{"compound": "cubic diamond (carbon)", "system": "point defect Ag_C, charge -2, spin 1/2, about Cs symmetry, nucleus: C with 3 C at 1.47 to 1.49 Å and 1 Ag at 1.90 Å, 3.05 Å from the atom with the most spin, mean of 2 alike", "method": "HSE06", "¹³C isotropic hyperfine parameter a_iso [MHz]": 6.57, "¹³C anisotropic hyperfine parameter b (A∥ = a + 2b) [MHz]": 8.69, "spin density integrated over the atom's Voronoi cell [electrons]": 0.066, "integrated s spin density inside the atomic PAW sphere [electrons]": 0.002, "site-projected net spin of p character (PAW sphere) [electrons]": 0.043}
{"compound": "4H-carborundum", "system": "F_C-Sc_Si pair, 4H polytype, charge +1, spin 1/2, on the hexagonal site of C and the quasi-cubic site of Si, about Cs symmetry, nucleus: C with 4 Si at 1.86 to 1.90 Å, 1.86 Å from the atom with the most spin, mean of 2 alike", "method": "r2SCAN on HSE06 geometries", "remark": "in a test radical the isotropic part was over 25% off the all-electron value", "¹³C isotropic hyperfine parameter a_iso [MHz]": 10.3, "¹³C anisotropic hyperfine parameter b (A∥ = a + 2b) [MHz]": 3.89}